| crystal | symmetry | case | method | remark | substitution energy [eV] |
|---|---|---|---|---|---|
| Ti3Pt2Zn | Pmma | Hf substituting for Ti (next to 4 Pt, 4 Ti and 4 Zn), 1 in 12 | PET-OMat-S (machine-learned potential) | - | 0.2 |
| monoclinic ordered In$_{0.75}$Ga$_{0.25}$As$_{0.875}$Sb$_{0.125}$ | Cm, monoclinic | Mg at the In position (Mg$_{In}$) (site 2 of 6), 1 of 18 replaced | r2SCAN+rVV10+SOC | doubtful: it includes the strain energy of another functional's geometry | -0.1 |